Simulation summary

Task: estimate the BLYP result for CoPt5Fe2 (space group I4/mmm).
Answer: DOS near EF (about ±0.2 eV) 0.885 states/eV per atom, spin polarisation near the Fermi level -42.35 % and maximum atom-resolved spin moment 3.046 μ_B

Q: What does r²SCAN give for GaHg2AgTe4 (space group I-42m, #121)?
A: The calculated density is 6.841 g/cm^3, the average nearest-neighbor distance is 2.714 angstrom, the lattice parameter a is 6.462 angstrom, the unit-cell parameter c is 12.66 angstrom and the ⟨dNN⟩ (Hg site, 4-fold coordination) is 2.840 angstrom.

Q: What does rVV10 give for GaSb3STe5 (space group R3m, #160)?
A: The average volume per atom is 31.0 Å³ per atom.

Task: estimate the rMS-RPBEl result for Sc2HfN3 (space group P-3m1).
Answer: ΔEf -1.81 eV atom⁻¹

Q: What does r²SCAN give for Ba2TiSnO6 (space group Fm-3m) (at 1.5 GPa)?
A: The computed bandgap is 3.46 eV.

Task: estimate the GGA-PBEsol result for Ba2SrSO6 (space group Fm-3m) (remark: doubtful).
Answer: direction-averaged hole mass mh (harmonic mean) 2.093 m_e

Q: What does GGA-PBEsol give for VTa5 (space group P4/mmm, #123)?
A: The average volume per atom is 16.9 Å³ per atom.

Q: What does r²SCAN+D3(BJ)-ATM give for ordered Ca0.25Sr0.75S (space group P4/mmm, #123)?
A: The lowest Γ-point phonon frequency excluding acoustic modes (imaginary reported as negative) is 65.19 1/cm, the average electronic part of the relative permittivity is 4.373, the orientationally averaged refractive index in the long-wavelength limit is 2.091 and the ne − no is 0.001.